Simulation summary

Formula	Symmetry	System	Theory	Theoretical energy gap [eV]
Al<sub>4</sub>N<sub>3</sub>Sb	P3m1, #156	under 2 GPa pressure	PBEsol	0.00